{"formula": "bare m-HfO2(-111)", "case": "band of the symmetric C-H stretch of CH3 bonded to Si (the higher in wavenumber of 2 such; 2 modes per cell) at the reacting site after the step SiMe3Cl → SiMe3* + Cl*, 1.3 nm² cell", "xc": "rev-vdW-DF2", "remark": "such values missed their lab check in r2SCAN+rVV10; the product may have lower forms", "harmonic vibrational frequency (intensity-weighted average) [1/cm]": 2936}
{"formula": "α-cristobalite SiO2(101) with a single-silanol density of 4.9 nm⁻²", "case": "band of the symmetric C-H stretch of CH3 bonded to C (one mode per cell) at the reacting site after the step Hf-O-H* + ZnEt2 → Hf-O-ZnEt* + C2H6 (earlier: HfCl4 binds at O-H and loses Cl as HCl, then H2O replaces the grafted group's Cl with OH, releasing HCl (three times)), 1.6 nm² cell", "xc": "rev-vdW-DF2", "remark": "such values missed their lab check in r2SCAN+rVV10; the product may have lower forms", "ω_harm [1/cm]": 2918}